Calculated properties

HSE06 gives a pair made of hafnium incorporated on the aluminum sublattice and zirconium incorporated on the aluminum sublattice (Hf_Al–Zr_Al) in sapphire (Al2O3) (ground-state structure at each charge state q) (remark: the supercell may bias an open shell's anisotropy; not checked against measurements) a ΔEf (q = -1, EF = E_VBM) at a hydrostatic volume change ΔV/V0 = -1.5% of 634 meV, a ΔEf (q = -1, EF = E_VBM) at a hydrostatic volume change ΔV/V0 = +1.5% of -615 meV, a strain-induced shift in formation energy under -2% in-plane biaxial strain on (001), q = -1, EF = E_VBM of 1166 meV, a strain-induced shift in formation energy under +2% in-plane biaxial strain on (001), q = -1, EF = E_VBM of -1351 meV, a ΔE_form (-1% strain, uniaxial stress ∥ [100], q = -1, EF at VBM, most stable orientation) of 180 meV and a ΔE_form (+1% strain, uniaxial stress ∥ [100], q = -1, EF at VBM, most stable orientation) of -285 meV.

HSE06 (partly with r²SCAN force constants) + T-matrix and Boltzmann transport gives K on Si's site in diamond cubic Si (Fd-3m) (neutral, 1 unpaired electron, K relaxed off the site, 1e20 defects/cm³) (remark: the same calculation in r2SCAN missed its lab check; leaves out scattering by the defect's spin or reorientation; from a small supercell, whose images affect the defect strongly; rough, as an atom is too loosely held to be harmonic) an average rate of phonon scattering by defects at 1 THz of 1.0 ns⁻¹, an average rate of phonon scattering by defects at 1.5 THz of 8.4 ns⁻¹, an average rate of phonon scattering by defects at 2 THz of 80 ns⁻¹, an average rate of phonon scattering by defects at 3 THz of 98 ns⁻¹, an average rate of phonon scattering by defects at 4 THz of 190 ns⁻¹ and an average rate of phonon scattering by defects at 6 THz of 180 ns⁻¹.

LAK on r²SCAN geometries gives an O atom (bonded to 2 Ga and 2 Zn; 3.84 Å from the defect) at an O vacancy with one H 2.6 Å away (charge -1; as H on metal; the missing O was bonded to 2 In and 2 Zn; the metals nearest to the vacant site are In at 1.6 Å, In at 2.0 Å, Zn at 2.2 Å, Zn at 2.3 Å and Ga at 3.4 Å) in low-density non-crystalline InGaZnO4 (mass density 5.24 g/cm³) (remark: such values missed their lab check; a learned potential made the glass; metals trap two of the electrons, and in HSE06 such forms are almost never as stable as charge +1) an electric quadrupole coupling constant C_Q of the O-17 nucleus of 3.53 MHz.

HSE06 predicts that a pair made of barium incorporated on the hafnium sublattice and barium incorporated on the hafnium sublattice (Ba_Hf–Ba_Hf) in baddeleyite-type HfO2 (ground-state structure at each charge state q) (remark: not checked against measurements) has a minimum eigenvalue of the elastic dipole tensor P(q = -4), electron chemical potential at the VBM (positive for a defect that expands the host) of 10.8 eV, an intermediate principal value of the elastic dipole tensor (positive = expansive) for charge state -4, Fermi level at the VBM of 44.5 eV and a largest elastic dipole eigenvalue at charge -4, Fermi energy at the valence-band maximum (positive if the lattice expands) of 50.6 eV.